DFT results

Ag8Ta (I4/mmm, no. 139), under 8 GPa pressure
functional: r2SCAN
volume per atom: 16.5 Å^3/atom

Hf3AlN2 (Immm)
functional: r2SCAN
volume per atom: 14.7 Å^3/atom

Pb3SnSe4 (C2/m)
functional: PBEsol
volume per atom: 27.9 Å^3/atom

Ga4AlN2P3 (R3m), at 10 GPa
functional: rMS-RPBEl
volume per atom: 15.3 Å^3/atom

Cu2Ga2O5Se2Sr3 (I4/mmm, no. 139)
functional: PBEsol
volume per atom: 14.7 Å^3/atom

BiIn2Pd4SbZr4 (I-4, no. 82), +0.5% isotropic strain within the (001) plane
functional: r2SCAN
volume per atom: 21.9 Å^3/atom

NiRhTaZn (I-4m2, no. 119)
functional: r2SCAN
volume per atom: 13.7 Å^3/atom

Zr2CrAg (P4/mmm)
functional: MACE-MPA-0 (machine-learned potential)
remark: doubtful: it relaxed to a cell whose proportions differ from the given one's by over 8%
volume per atom: 18.8 Å^3/atom

Al7CoCu6 (P2/m, no. 10), +1.5% isotropic strain within the (001) plane
functional: HSE06
volume per atom: 13.0 Å^3/atom

Cl2HgO2PbSr (Cm, no. 8)
functional: WC
volume per atom: 21.4 Å^3/atom

CoFe9Mn2 (P-6m2, no. 187)
functional: PBEsol
remark: doubtful
volume per atom: 9.9 Å^3/atom

CaNi3O8Ru (R-3m, no. 166)
functional: r2SCAN
volume per atom: 12.2 Å^3/atom